HSE run on YTi2N3 (No. 164) finished: DOS within ~0.2 eV of EF = 0.275 states/eV per atom
WC run on Ca3ZnAg2 (P4/mmm) finished: DOS within ~0.2 eV of EF = 0.784 states/eV per atom
optPBE-vdW run on BaPtPb3 (No. 107) (remark: doubtful) finished: DOS within ~0.2 eV of EF = 0.411 states/eV per atom
LDA+SOC run on Ti3Au (No. 123), -1% biaxial strain in the (001) plane finished: DOS within ~0.2 eV of EF = 1.050 states/eV per atom, Fermi-surface average of vF = 1.915 10⁵ m/s
GGA-PBEsol run on Zr4InB2Se (P-6m2) finished: DOS within ~0.2 eV of EF = 0.501 states/eV per atom, modulus of rigidity (Hill average) = 73.89 GPa, Young's modulus (Voigt–Reuss–Hill average) = 183.5 GPa, C11 = 219.2 GPa, C12 = 74.15 GPa, C13 = 66.55 GPa
vdW-DF-cx run on AgCuS (P63/mmc) (remark: doubtful: it relaxed to a cell whose proportions differ from the given one's by over 8%) finished: DOS within ~0.2 eV of EF = 0.036 states/eV per atom
WC run on Mg2Pt (No. 140) (remark: doubtful) finished: DOS within ~0.2 eV of EF = 0.235 states/eV per atom
GGA-PBEsol run on TiHfSSe3 (No. 156), at 1 GPa finished: DOS within ~0.2 eV of EF = 0.176 states/eV per atom
HSE12s run on SrCaZn2Si2 (No. 164) finished: DOS within ~0.2 eV of EF = 0.144 states/eV per atom
AM05 run on NiAg2 (I4/mmm) (remark: doubtful: the average over energy may be far from the value at the Fermi level itself, and can even change the other way) finished: DOS within ~0.2 eV of EF = 0.730 states/eV per atom, Fermi-surface average of vF = 4.183 10⁵ m/s
LAK run on SnTe3 (No. 123) (remark: doubtful) finished: DOS within ~0.2 eV of EF = 0.496 states/eV per atom, Fermi-surface average of vF = 9.405 10⁵ m/s
optB88-vdW run on Mg2Pd3Ga (No. 164) finished: DOS within ~0.2 eV of EF = 0.395 states/eV per atom
r²SCAN run on V3Mo2 (No. 166), -2.25% uniaxial strain along [0001], other dimensions held finished: DOS within ~0.2 eV of EF = 0.879 states/eV per atom, total energy per atom referenced to zero strain = 6.667 meV per atom, longitudinal stress in uniaxial tension (+) or compression (−) = -6.516 GPa
LDA run on ordered RhCd0.5Mg1.5 (No. 65) finished: DOS within ~0.2 eV of EF = 0.433 states/eV per atom
vdW-DF3-opt1 run on ordered Ga0.5Al0.5Bi (No. 160) finished: DOS within ~0.2 eV of EF = 0.064 states/eV per atom
r²SCAN run on ordered Ga0.25Al0.75 (No. 65) finished: DOS within ~0.2 eV of EF = 0.362 states/eV per atom, directionally averaged bare plasma frequency = 11.98 eV, orientation-averaged ρλ product = 5.463 10⁻¹⁶ Ω m²
GGA-PBEsol run on YPt3Ga4 (P4/mmm) finished: DOS within ~0.2 eV of EF = 0.459 states/eV per atom
r²SCAN run on CaPt3P (No. 99) finished: DOS within ~0.2 eV of EF = 0.470 states/eV per atom, directionally averaged bare plasma frequency = 4.967 eV, intraband plasma energy for polarisation parallel to the basal plane = 4.262 eV, Drude ħω_p (c-axis component) = 6.139 eV, orientation-averaged ρλ product = 12.63 10⁻¹⁶ Ω m², resistivity–mean free path product in the basal plane = 16.17 10⁻¹⁶ Ω m²
N12 run on AuInAg2 (P4/mmm) finished: DOS within ~0.2 eV of EF = 0.264 states/eV per atom, modulus of rigidity (Hill average) = 16.99 GPa, Young's modulus (Voigt–Reuss–Hill average) = 48.00 GPa, C11 = 105.4 GPa, C12 = 77.95 GPa, C13 = 91.35 GPa
LDA run on VMo (No. 227) finished: DOS within ~0.2 eV of EF = 0.743 states/eV per atom, Fermi-surface average of vF = 5.915 10⁵ m/s
rev-vdW-DF2 run on ordered Mo0.25W0.75 (No. 71), on the lattice of TaW3 finished: DOS within ~0.2 eV of EF = 0.498 states/eV per atom, Fermi-surface average of vF = 7.029 10⁵ m/s
vdW-DF2 run on Co2AlGe2 (P-3m1) finished: DOS within ~0.2 eV of EF = 0.401 states/eV per atom, modulus of rigidity (Hill average) = 44.53 GPa, Young's modulus (Voigt–Reuss–Hill average) = 116.7 GPa, C11 = 148.3 GPa, C12 = 63.67 GPa, C13 = 74.33 GPa
HSE run on Ge3S2Se2Te2 (No. 156), on the lattice of Sn3S2Se2Te2 finished: DOS within ~0.2 eV of EF = 0.306 states/eV per atom
LDA run on eta-AuSn4 (No. 68), +1.6% biaxial strain in the (001) plane, other dimensions held finished: DOS within ~0.2 eV of EF = 0.485 states/eV per atom